Calculated properties

Crystal  Space group  Functional  Density of states within about 0.4 eV of the Fermi level [states/eV per atom]
Sr4Sb4Bi3P  I4mm  DFT-PBEsol  0.369